Calculated properties

Crystal	Symmetry	Theory	Result
AlRu	R3̄m, No. 166	SCAN	density of states within about 0.4 eV of the Fermi level 0.725 states/eV per atom
BIn₃N₅Sc	R3m, No. 160	HSE06	formation energy -0.12 eV per atom